DFT results

| formula | symmetry | functional | result |
|---|---|---|---|
| AlGa3Au4Ca2 | P-4m2, No. 115 | r2SCAN meta-GGA | reflectivity (450 nm) 66 %; reflectivity (550 nm) 69 %; reflectivity (633 nm) 62 %; reflectivity (650 nm) 62 % |
| Al2Zn2Cu5 | C2/m, No. 12 | r2SCAN meta-GGA | ħω_p (intraband, unscreened) 7.84 eV; minimum unscreened plasma energy over polarizations 6.78 eV; lowest plasmon energy ħω_pl 15.23 eV; plasmonic figure of merit −ε′/ε″ at 633 nm 0.45; solar-weighted absorptance of an optically thick sample 28 %; luminous transmittance of a 10 nm thick film 24 % |
| Ba2CmF8 | C2/m | HSE06 hybrid DFT | calculated lowest direct bandgap 2.14 eV; calculated fundamental gap including spin–orbit effects 1.99 eV |
| La2CaTe4 | I-42d, No. 122 | r2SCAN+rVV10 | band-gap shift per unit pressure -38.7 meV/GPa; calculated band gap volume deformation potential 1.88 eV; calculated derivative of the smallest direct gap with respect to ln V 1.46 eV; bulk modulus −V(∂P/∂V) 48.5 GPa |